{"compound": "frohbergite (FeTe2)", "system": "neutral O interstitial defect (O_i), 24-atom supercell, Te-rich conditions", "method": "PBEsol", "defect formation enthalpy ΔH_f [eV]": 0.19}
{"compound": "Ta4Nb2AsPC4", "space_group": "Cm", "method": "PBEsol", "average DOS within approximately ±0.4 eV of the Fermi level [states/eV per atom]": 0.496, "energy of mixing ΔE_mix (reference states: Ta2NbPC2 and Ta2NbAsC2, both in space group Pm) [meV atom⁻¹]": -1.376}
{"compound": "PdCrSb2", "system": "(10-10) slab, ~7 Å thick, outermost Sb replaced by As", "method": "PBE", "electron work function [eV]": 4.78}
{"compound": "Ru2P", "space_group": "Fm-3m", "system": "(111) surface, 6.3 Å film", "method": "r2SCAN", "surface energy [J m-2]": 1.90}
{"compound": "diamond-cubic Ge", "space_group": "Fd-3m", "system": "(110) slab, 4.0-Å-thick slab passivated with hydrogen", "method": "MACE-MPA-0 (machine-learned potential)", "E_surf with the bulk solid and H2 molecules as reference states [J m-2]": 0.284}
{"compound": "HgSO4", "space_group": "Pmn2_1", "system": "(100) slab, film 13.1 angstroms in thickness", "method": "HSEsol", "ionisation energy [eV]": 8.70}
{"compound": "Ta2O5", "space_group": "Pbam", "system": "W-on-Ta substitution (WTa), 1 out of 8", "method": "PBEsol", "unit cell dimension a [Å]": 5.693, "lattice parameter b [Å]": 11.94, "lattice constant c [Å]": 3.577, "avg. dopant–NN distance (5 neighbors) [Å]": 1.882, "change in cell volume per atom [%]": -0.147}
{"compound": "ZrAlC2", "space_group": "P4/mmm", "system": "(110) slab, film 6.8 angstroms in thickness", "method": "PBEsol", "electron work function [eV]": 4.29}
{"compound": "Al2O3", "space_group": "R3m", "system": "(11-20) surface, 9.0 Å film", "method": "AM05", "remark": "doubtful: it includes the strain energy of another functional's geometry", "surface energy [J m-2]": 1.81, "observed": "Al2O3 (phase not stated): mean surface energy = 0.905 J/m² (polycrystal)"}
{"compound": "Na3ICl2", "space_group": "C2/c", "method": "PBEsol", "average distance from Cl to its 6 nearest neighbors [Å]": 2.889, "average distance from I to its 6 nearest neighbors [Å]": 3.083}
{"compound": "WMo3Te8", "space_group": "Pmm2", "system": "neutral Te vacancy (site 3 of 4), 24-atom cell", "method": "LDA", "calculated energy gap between occupied and unoccupied states [eV]": 0.128}
{"compound": "FeCoSi4", "space_group": "R-3m", "system": "neutral Fe-on-Co antisite, 24-atom cell, from the pure elements", "method": "r2SCAN", "remark": "doubtful: it includes the strain energy of another functional's geometry", "defect formation enthalpy ΔH_f [eV]": 1.05}
{"compound": "Ta5NbC3", "space_group": "Cm", "method": "LDA", "average DOS within approximately ±0.4 eV of the Fermi level [states/eV per atom]": 0.327}
{"compound": "Tl2O", "space_group": "R-3m", "system": "free-standing 2D crystal, thickness 1 layer", "method": "rVV10", "hole effective mass m_h* harmonically averaged over directions [mₑ]": 0.237}
{"compound": "ordered AlAs0.5Sb0.5", "space_group": "R3m", "system": "(11-20) slab, film 12.6 angstroms in thickness", "method": "PBEsol", "conduction band minimum below the vacuum level [eV]": 4.35}
{"compound": "Ca6SnPbO2", "space_group": "Fm-3m", "method": "r2SCAN0", "calculated band gap [eV]": 1.15}
{"compound": "Ag2CuAl", "space_group": "Cm", "system": "(010) slab, film 8.9 angstroms in thickness", "method": "PBEsol", "electron work function [eV]": 4.13}
{"compound": "Zr2TiC3", "space_group": "Immm", "system": "(001) slab, film 14.6 angstroms in thickness", "method": "PBE", "avg. NN distance r_NN [Å]": 2.226, "separation of the film's two opposite outermost atomic planes [Å]": 12.75, "closest atom–atom distance [Å]": 2.154}
{"compound": "NbC", "space_group": "P6_3/mmc", "system": "(10-10) slab, film 10.7 angstroms in thickness", "method": "MACE-MPA-0 (machine-learned potential)", "surface energy [J m-2]": 2.29, "observed": "NbC (Fm-3m): mean surface energy = 2.35 J/m²"}
{"compound": "In2GaSb3", "space_group": "Pm", "system": "Te-on-Sb substitution (TeSb) (site 2 of 6), 1 out of 12", "method": "r2SCAN", "remark": "doubtful", "substitution energy [eV]": 0.02}
{"compound": "InGaP2", "space_group": "Cm", "system": "neutral P interstitial, 36-atom cell, from the pure elements", "method": "LDA", "remark": "doubtful: it includes the strain energy of another functional's geometry", "defect formation enthalpy ΔH_f [eV]": 2.05}
{"compound": "MgCaZnO3", "space_group": "P3m1", "system": "neutral vacant Zn site (VZn), supercell of 24 atoms", "method": "PBEsol", "calculated widest DOS gap near the Fermi level E_F [eV]": 2.090, "calculated energy gap between occupied and unoccupied states [eV]": 0.087}
{"compound": "ordered W0.5Mo0.5Se0.5Te1.5", "space_group": "C2/m", "system": "free-standing 2D crystal, thickness 1 layer", "method": "rev-vdW-DF2", "remark": "doubtful", "ionisation energy [eV]": 5.21}
{"compound": "ordered Sc0.5In0.5N", "space_group": "C2/m", "system": "(100) slab, film 20.4 angstroms in thickness", "method": "LDA", "avg. NN distance r_NN [Å]": 2.220, "separation of the film's two opposite outermost atomic planes [Å]": 18.18, "closest atom–atom distance [Å]": 2.121}